When Mn<sub>2</sub>WF<sub>7</sub> [No. 5] is calculated with r²SCAN+U, the volume is 13.6 Å³ per atom.
When TiMoSi<sub>2</sub> [No. 129] is calculated with DFT (r2SCAN), the volume is 14.3 Å³ per atom.
When Ge2Bi5 [P21/m] is calculated with r²SCAN+rVV10, the volume is 32.5 Å³ per atom.
When SrLaGe<sub>3</sub> [No. 122] is calculated with DFT (r2SCAN), the volume is 27.3 Å³ per atom.
When Al<sub>2</sub>WO<sub>6</sub> [No. 162] is calculated with hybrid DFT (HSE06), the volume is 9.2 Å³ per atom.
When RhZn<sub>3</sub>Sb<sub>3</sub> [No. 12] is calculated with r²SCAN+rVV10, the volume is 21.3 Å³ per atom.
We ran DFT (r2SCAN) on Re<sub>4</sub>Mn [No. 166] and found that its volume is 14.6 Å³ per atom.
When NaSc2O2(PO4) [#2] (nonmagnetic calculation) is calculated with r²SCAN+rVV10, the volume is 11.4 Å³ per atom.
We ran hybrid DFT (HSE06) on AgTiO<sub>3</sub> [No. 65] and found that its volume is 11.6 Å³ per atom.
We ran DFT (r2SCAN) on TaRhZn [No. 129] and found that its volume is 15.1 Å³ per atom.
We ran DFT (r2SCAN) on CoInO<sub>3</sub> [No. 63] and found that its volume is 11.5 Å³ per atom.
We ran DFT (r2SCAN) on La3Y2Si5 [C2/c] and found that its volume is 24.4 Å³ per atom.